Simulation summary

orthorhombic CsMg3CdP3 (Pmm2), in the CsMg3CdAs3 lattice / DFT-PBEsol / transverse elastic wave velocity in the polycrystal: 2.087 km s⁻¹ / Debye characteristic temperature from elastic data: 231.2 K
rhombohedral Sn2Si6C7Ge (R3m) / DFT-r2SCAN / E_form: 0.23 eV atom⁻¹
triclinic Fe4Sb4Se3S (P1), at 10 GPa / DFT-HSE06 / calculated direct band gap: 1.660 eV
La3Mg4Y (P4/mmm) / HSEsol / DOS near E_F (about ±0.2 eV): 0.874 states/eV per atom
monoclinic C14H8Se2 (P21/c), -1% biaxial strain parallel to (100) / r2SCAN+rVV10 / calculated direct band gap: 2.511 eV
orthorhombic Sc2Se3 (scandium(III) selenide) (Pnma) / mBEEF / CBM effective mass: 0.55 m_e
Cs5HF4 (C2/m) / DFT-PBEsol (remark: doubtful) / CBM effective mass: 0.67 m_e
Ga2AlB2As5 (P1) / MACE-MPA-0 (machine-learned potential) / longitudinal wave speed c_L in a polycrystal: 4.999 km s⁻¹ / transverse elastic wave velocity in the polycrystal: 2.744 km s⁻¹ / Debye characteristic temperature from elastic data: 338.8 K
MgMn2Rh3 (P4/mmm) / vdW-DF2 / magnetic moment: 1.31 Bohr magnetons per atom
CdB2O4 (I4/m) / DD-RSH-CAM / calculated direct band gap: 7.178 eV
B2 ScRu (Pm-3m) / DFT-PBEsol / C44: 47.88 GPa / Poisson's ratio (Voigt–Reuss–Hill average): 0.337 / longitudinal wave speed c_L in a polycrystal: 5.535 km s⁻¹ / transverse elastic wave velocity in the polycrystal: 2.745 km s⁻¹ / Debye characteristic temperature from elastic data: 364.6 K
half-Heusler TbNiBi / WC / largest on-site spin moment: 5.895 Bohr magnetons
monoclinic C6H7N3OS (P21/c), at 3 GPa / DD-r2SCANH / calculated VBM–CBM gap: 4.18 eV
C7H6N2S8 (C2) / HSE06+D3(BJ) (remark: doubtful: it includes the strain energy of another functional's geometry) / E_form: 0.15 eV atom⁻¹
tetragonal Y4ZrN5 (I4/m) / PET-OMAD-S (machine-learned potential) / C44: 131.7 GPa / Poisson's ratio (Voigt–Reuss–Hill average): 0.210 / longitudinal wave speed c_L in a polycrystal: 7.744 km s⁻¹ / transverse elastic wave velocity in the polycrystal: 4.689 km s⁻¹ / Debye characteristic temperature from elastic data: 646.1 K
hexagonal Zn2WMoN4 (P-6m2) / DFT-PBEsol / E_form: -0.41 eV atom⁻¹
orthorhombic Ag5Pt5Sn2 (Pmmm) / DFT-PBEsol / E_form: -0.13 eV atom⁻¹
triclinic V3Mn2ReCo3Pt3 (P-1) / DFT-PBEsol (remark: doubtful) / length of lattice vector a: 5.156 angstrom / b: 5.225 angstrom / lattice constant c: 6.372 angstrom / mass per unit volume: 13.44 g/cm3 / average nearest-neighbor distance ⟨d_NN⟩: 2.566 angstrom / shortest Co–neighbor distance in the first coordination shell: 2.558 angstrom
orthorhombic ScI3 (scandium triiodide) (Cmcm) / DFT (LDA) (remark: doubtful: it relaxed to a cell whose proportions differ from the given one's by over 8%) / cell volume per atom: 33.3 A^3/atom
trigonal Ti2TaV3C4 (P-3m1), at 16 GPa / AM05 / calculated VBM–CBM gap: 0.00 eV
tetragonal U2Ta (I4/mmm) / DFT-r2SCAN / E_form: 0.21 eV atom⁻¹
ZrNiCuSi2 (I-4m2) / DFT-HSE06 / C33: 285.2 GPa / C44: 111.8 GPa / Poisson's ratio (Voigt–Reuss–Hill average): 0.264 / longitudinal wave speed c_L in a polycrystal: 6.772 km s⁻¹ / transverse elastic wave velocity in the polycrystal: 3.836 km s⁻¹ / Debye characteristic temperature from elastic data: 528.7 K
ZnAt2 (I-42d) / DFT (LDA) (remark: doubtful: it relaxed to a cell whose proportions differ from the given one's by over 8%) / cell volume per atom: 37.4 A^3/atom
orthorhombic HoSCl (Pmmn) / DFT-PBEsol / largest on-site spin moment: 3.768 Bohr magnetons